Computed values

HSE06 (relaxed in HSE06) run on interstitial molecular O2 in amorphous gallium zinc oxide (Ga:Zn = 1:2) (remark: a learned potential made the glass; not checked against measurements, and a related check on crystals missed) finished: SD of U over void-adjacent sites = 0.26 eV
HSE06 (relaxed in HSE06) run on an interstitial O2 molecule in amorphous Ga-Zn oxide (Ga:Zn = 5:1) (remark: a learned potential made the glass; not checked against measurements, and a related check on crystals missed) finished: SD of U over void-adjacent sites = 0.31 eV